First-principles data

compound	symmetry	system	theory	result
Na3PoF	Pm-3m	neutral Na vacancy, 40-atom cell, from the pure elements	PET-MAD-S 1.6 (machine-learned potential)	E<sub>f</sub> 1.2 eV
Ag<sub>3</sub>Al<sub>5</sub>	P3m1	Zn at the Al position (site 6 of 10), 10% Zn-doped	r2SCAN+D3(BJ)-ATM	density of states within about 0.4 eV of the Fermi energy 0.321 states/eV per atom